1. ScCrW4 [Cm, monoclinic]: PET-OMat-S (machine-learned potential) volume 16.0 Å³/atom
2. TiAl2 [Cmmm, orthorhombic]: r2SCAN+rVV10 density of states within about 0.4 eV of the Fermi level 0.447 states/eV per atom
3. CaZn3Al [I4mm, tetragonal]: GGA-PBEsol volume 18.7 Å³/atom
4. IrIn2O6 [Pnnm, orthorhombic], neutral vacancy on the O sublattice (next to 1 Ir), 36-atom cell, chemical potentials of the pure elements: SevenNet-l3i5 (machine-learned potential) formation energy 1.34 eV
5. In5Ga3TeSe7 [P3m1, trigonal], neutral antisite Te on the Ga sublattice (site 2 of 3), 48-atom cell, chemical potentials of the pure elements: MACE-MPA-0+D3(BJ) (machine-learned potential) formation energy 1.90 eV
6. α′-Ag3In [Pm-3m, cubic], Ni on the Ag site, 1 in every 24 substituted: GGA-PBEsol substitution energy 0.38 eV
7. Ti6Al2O [P-3m1]: PBEsol+DMFT computed band gap 0.00 eV
8. TiPtCo2 [P2_1/m, monoclinic]: BLYP computed band gap 0.00 eV
9. kesterite Cu2ZnSnS4, Bi on the Cu site (site 1 of 2), 1 in every 10 substituted: HSE computed widest gap near the Fermi level 0.950 eV, computed gap between filled and empty levels 0.000 eV
10. LaAl3Si [I4mm, tetragonal], In on the Al site (5-fold site), 1 in every 15 substituted: HSE (remark: doubtful: it includes the strain energy of another functional's geometry) substitution energy 0.43 eV
11. Hf2CSi [P6_3/mmc, hexagonal], neutral Hf self-interstitial, supercell size: 32 atoms: HSEsol density of states within about 0.4 eV of the Fermi level 0.318 states/eV per atom
12. La2Pd2Sn, (100) film, around 12 Å in thickness, indices relative to the ordered structure's axes, outermost La exchanged for Lu: GGA-PBEsol work function 3.47 eV
13. Au4As4Se3S [P1, triclinic]: HSE06+D3 (remark: doubtful: the cell and its end members may not have kept one structure) energy of mixing from AuAsS and AuAsSe in the Pca21 structure -1.282 meV/atom
14. Ta10Nb [C2/m, monoclinic], (001) slab, film thickness 14.2 Å: rev-vdW-DF2 work function 3.98 eV
15. ZrIrNiAl [F-43m, cubic], (110) slab, film thickness 8.8 Å: r²SCAN mean distance to the nearest neighbour 2.599 Å, distance between the film's outermost nuclei 6.866 Å, shortest distance between two atoms 2.525 Å
16. La2Rh3Co2B4 [Fmmm, orthorhombic]: HISS density of states within about 0.4 eV of the Fermi level 0.221 states/eV per atom